When the gas-phase reaction SbH2I → SbH2 + I is calculated with PBE0-D3(BJ), the Sb-I distance to the leaving ligand in the reactant is 2.724 Å, the total Wiberg-Mayer bond order to the leaving ligand is 0.96, the relaxed force constant of the bond that breaks is 150 N/m, the Bader charge on the leaving ligand in the reactant is -0.37 e and the electronic dissociation energy to unrelaxed fragments is 246 kJ/mol.